Formula & Space group & Case & Functional & Remark & Result \\
\hline
InAuMg2 & P4/mmm & - & HSE06 & - & electronic density of states near the Fermi level (within about 0.4 eV) 0.309 states/eV per atom \\
PbB4O7 & Pmn21 & In substituting for Pb, 1 in 4 & r2SCAN+rVV10 & - & total magnetic moment per cell 1 μ_B; max. atomic spin moment ms 0.286 μ_B \\
IrGe2 & Fm-3m & - & PET-OMAD-S (machine-learned potential) & - & polycrystalline shear modulus in the Voigt-Reuss-Hill approximation 27.91 GPa; polycrystalline Young's modulus (Hill) 79.15 GPa; C11 201.3 GPa; C12 140.7 GPa; C44 26.42 GPa; ν (Hill average) 0.418 \\
Ga2Pt2Ba(100) surface & P4/nmm & 6.7 Å thick & HISS & - & WF 3.49 eV \\
2H-tungsten ditelluride & - & point defect Sn_Te, substitution level 1/16 & LDA & doubtful: it includes the strain energy of another functional's geometry & substitutional energy 2.10 eV \\
Zn3BeSe4 & P-43m & point defect Te_Se, substitution level 1/16 & PBEsol & - & substitutional energy 0.78 eV \\
As5P & Aem2 & isolated sheet, 2L & LDA & doubtful & WF 4.00 eV \\
ordered In0.2Ga0.8As & Cm & - & PBEsol & doubtful: the gap is so narrow that the bands may be inverted & harmonic average of the effective mass of holes over crystal directions 0.046 m_0 \\
PdTeI2 & - & point defect S_I (2-fold site) in a sheet, 12.5% S-doped & r²SCAN & doubtful & WF 5.95 eV \\
GaTi5Sb2(101) surface & I4/mcm & 11.5 Å thick & PBEsol & - & surface energy σ 1.79 J/m2 \\
ZnSc4 & I4/mmm & - & PET-OMat-S (machine-learned potential) & without LO-TO splitting & highest phonon wavenumber at q = 0 (without LO–TO splitting) 196 cm^-1 \\
Zn3Pd2PtZr3(10-10) surface & P-62m & 12.3 Å thick & LDA & doubtful: it includes the strain energy of another functional's geometry & surface energy σ 2.38 J/m2 \\
WCrMn4 & F-43m & - & HSE06 & - & electronic density of states near the Fermi level (within about 0.4 eV) 0.887 states/eV per atom \\
chalcopyrite BeGeN2(110) surface & - & 7.4 Å thick & HSE12 & - & electron affinity (EA) 3.31 eV \\
Au2Pd2Ca7(010) surface & Imm2 & 15.2 Å thick & r²SCAN & - & mean nearest-neighbour (NN) spacing 2.926 Å; film thickness measured between the outermost atomic centers 13.91 Å; minimum distance between any two atoms 2.794 Å \\
Mo3NbS2Se6 & P-6m2 & point defect As_Se (site 3 of 3), substitution level 1/18 & r²SCAN & doubtful: it includes the strain energy of another functional's geometry & substitutional energy 1.54 eV \\
Ag2PO4 & I4/mmm & neutral point defect V_O, calculated in a cell of 28 atoms & mBEEF & - & electronic density of states near the Fermi level (within about 0.4 eV) 0.329 states/eV per atom \\
NiPt2Fe & C2/m & - & r2SCAN+rVV10 & - & magnetic moment 1.29 μB per atom \\
tetragonal barium peroxide(100) surface & I4/mmm & 3.8 Å thick & r²SCAN & - & valence band maximum below the vacuum level 4.21 eV \\
Sn4NiCo(11-20) surface & R-3m & 8.7 Å thick & PBEsol & - & theoretical bandgap energy 0.00 eV \\
Ti6C5 & C2/m & - & PBEsol & - & bulk elastic modulus 219 GPa \\
Ti4N2PSb & P-6m2 & - & PBEsol & - & electronic density of states near the Fermi level (within about 0.4 eV) 0.552 states/eV per atom \\
Ni2RhTe6(10-10) surface & P-31m & 11.6 Å thick & r2SCAN+rVV10 & - & electronic density of states near the Fermi level (within about 0.2 eV) 0.513 states/eV per atom \\
Ni3Co5Ru2 & P3m1 & - & r²SCAN & - & electronic density of states near the Fermi level (within about 0.4 eV) 0.976 states/eV per atom; spin polarisation of the electronic states near the Fermi level -34.48 %; max. atomic spin moment ms 2.024 μ_B \\
Pt5Rh4 & I4/mmm & - & r2SCAN-L & doubtful: it includes the strain energy of another functional's geometry & E_f 0.00 eV/atom \\
Hf2TiSe2Te4 & - & neutral Ti-on-Te antisite (next to 3 Hf) in a sheet, 27-atom cell, from the pure elements & PET-MAD-S 1.6 (machine-learned potential) & - & defect formation energy 3.45 eV \\
Sr2ZnPBi(110) surface & Cmc21 & 8.5 Å thick & r²SCAN & - & theoretical minimum vertical band gap 0.707 eV \\
ordered Ta0.5Nb0.5W2(11-20) surface & P-3m1 & 9.0 Å thick & LDA & doubtful: it includes the strain energy of another functional's geometry & surface energy σ 3.52 J/m2 \\
CoTi3(100) surface & Imm2 & 4.3 Å thick & PBEsol & - & magnetic moment 0.10 μB per atom \\
In7Y & Fm-3m & point defect Mg_In (next to 12 In), substitution level 1/28 & AM05 & - & electronic density of states near the Fermi level (within about 0.4 eV) 0.474 states/eV per atom \\
Na2KH3Cl6 & C2/m & - & TM & doubtful: it includes the strain energy of another functional's geometry & enthalpy of mixing ΔH_mix from the R-3m end members KHCl2 and NaHCl2 4.102 meV atom⁻¹ \\
Bi3La8Te4Se & R-3m & point defect Mo_Bi, substitution level 1/6 & r²SCAN & - & substitutional energy 4.03 eV \\